crystal	space group	method	remark	E_f [eV/atom]	measured
HfVGa	#129	HSE	doubtful: it includes the strain energy of another functional's geometry	-0.41	-
Ba4Ni4SiGe7	#8	GGA-PBEsol	-	-0.49	-
Ga3Al5As6Sb2	#160	PET-MAD-S 1.6 (machine-learned potential)	-	-0.44	-
Sr4MnRe3Si4	#121	N12	not the ground state	-0.21	-
In2S3	Imm2	r²SCAN	-	-0.74	In2S3 (I41/amd): formation enthalpy -355.6 kJ/mol, or -0.7371 eV/atom (298 K)
Ga2Al6N6AsP	#8	SevenNet-l3i5 (machine-learned potential)	-	-0.77	-
Ag2HgSnS3Te	Cm	HSE	-	-0.29	-
AuInSn	#216	SCAN+rVV10	doubtful: it includes the strain energy of another functional's geometry	-0.27	-
Tl2CSe2S	Cc	LDA	doubtful: it includes the strain energy of another functional's geometry	0.10	-
AgInTeSe	P21	MS0	doubtful: it includes the strain energy of another functional's geometry	-0.31	-
Cd2HgTe3	#36	GGA-PBEsol	-	-0.29	-
Al2AsSb	P3m1	GGA-PBEsol	-	-0.24	-
RhPt3	R-3m	vdW-DF-cx	doubtful: it includes the strain energy of another functional's geometry	0.00	-
Hg2Zn3S5	#44	LDA	doubtful: it includes the strain energy of another functional's geometry	-0.64	-
Li2La4AgAuO4Se4	I-42m	PBEsol+D3	doubtful: it includes the strain energy of another functional's geometry	-2.31	-
Ti6Ir7Al16	#225	AM05	doubtful: it includes the strain energy of another functional's geometry	-0.74	-